At the LAK on r2SCAN geometries level, an In atom (bonded to 4 O at 2.03 to 2.09 Å) in amorphous InGaZnO4 (defect-free, quenched sample 5) (remark: such values missed their lab check, which had only other elements; a learned potential made the glass) shows a QCC C_Q for In-115 of 223 MHz.